{"formula": "a-InGaZnO₄ (cooling rate 270 K/ps)", "case": "O atom (bonded to 1 In, 2 Ga and 1 Zn at 1.81 to 2.35 Å), quenched structure 7, no defects", "xc": "r2SCAN with semicore states", "remark": "such values missed their lab check; a learned potential made the glass", "NQCC C_Q for ¹⁷O [MHz]": 2.29}